P diffusion along the Σ9 (114)[1-10] symmetric tilt grain boundary in bcc Mo by DFT (r2SCAN) (remark: this method missed its lab check) → migration energy of the P interstitial or interstitialcy along [1-10] 1.34 eV, migration energy of the P interstitial or interstitialcy along [22-1] 3.19 eV
P diffusion along the coincidence interface of Cu(111) with Ta-terminated WC-type TaN(0001), matched at 4:3 surface cells, rotated by 30°, TaN strained by -0.6% and -0.6% by DFT (r2SCAN) (remark: this method missed its lab check; an idealized interface; may depend on the cell's width) → migration energy of the P interstitial or interstitialcy along [-101] 1.12 eV, migration energy of the P interstitial or interstitialcy along [1-21] 1.12 eV